First-principles data

Cs3KAu2P2 (space group Pm, monoclinic)
functional: DFT (r2SCAN)
remark: doubtful
ε(0): 14.4

Lu2Y2GaN5 (space group R-3m, rhombohedral)
functional: DFT-PBEsol
remark: doubtful
ε(0): 66.6

Ba3Sr3P3ICl2 (space group Cm, monoclinic)
functional: DFT (r2SCAN)
ε(0): 13.9

CaAl2Te4 (space group P4/nbm, tetragonal), -0.5% biaxial strain in the (001) plane
functional: DFT-PBEsol
remark: doubtful
ε(0): 13.8